Task: estimate the GGA-PBEsol result for Hg<sub>2</sub>SSe [I4<sub>1</sub>/amd] (at 2 GPa).
Answer: theoretical electronic band gap 0.0 eV

Q: What does HSE give for Li<sub>6</sub>S<sub>2</sub>Se [I4/mmm] (-0.75% biaxial strain in the (001) plane)?
A: The theoretical direct band gap is 4.403 eV.

Q: What does rVV10 give for GeSbS<sub>3</sub> [R3m]?
A: The frequency of the lowest Γ-point optical mode (negative values denote imaginary frequencies) is 42.17 cm-1.

Task: estimate the BEEF-vdW result for Nb<sub>3</sub>CN<sub>2</sub> [Ima2].
Answer: density of states within about 0.4 eV of the Fermi energy 0.289 states/eV per atom